We ran DFT (PBEsol) on Ru4Co9Cu (P3m1) and found that its single-crystal elastic constant C13 is 147.2 GPa, its single-crystal elastic constant C33 is 457.4 GPa, its single-crystal elastic constant C44 is 105.8 GPa, its highest spin magnetic moment among all atomic sites is 1.658 μ_B and its Poisson's ratio (Voigt–Reuss–Hill average) is 0.294. We ran DFT (PBEsol) on Ru2 Ti3 (P4/mmm) and found that its atomic volume is 14.6 Å³/atom. When Se_i[0] in Mg1 Sc1 Se2 (P-3m1) (36-atom cell, from the pure elements) is calculated with hybrid DFT (HSE06) (remark: doubtful: it includes the strain energy of another functional's geometry), the energy of formation is 0.90 eV. When a nanosheet of Bi1 Cu1 Zn1 (Cmcm) (2 layers) is calculated with PBEsol+D3(BJ), the calculated band gap is 0.00 eV. We ran DFT (PBEsol) on a (11-20)-oriented ordered AlP0.5Sb0.5 surface (R3m) (10.3 Å film) and found that its electron affinity χ is 4.60 eV. When v_Ti[0] in Pd1 Rh2 Ti1 (P4/mmm) (32-atom cell) is calculated with GAM, the mean density of states in a window of roughly ±0.4 eV centred on E_F is 1.076 states/eV per atom. We ran DFT (PBEsol) on Cd2SnS2Se (P3m1) and found that its single-crystal elastic constant C44 is 34.21 GPa, its Poisson's ratio (Voigt–Reuss–Hill average) is 0.319, its longitudinal sound speed in the polycrystalline material is 4.252 km s⁻¹, its shear sound speed (polycrystalline) is 2.192 km s⁻¹ and its Debye temperature (elastic) is 261.5 K. We ran DFT (r2SCAN) on O_i[0] in Fe2 Hf1 O6 Pb1 (Amm2) (30-atom cell) (remark: not the ground state) and found that its total spin magnetic moment of the cell is 30 μ_B and its highest spin magnetic moment among all atomic sites is 4.053 μ_B.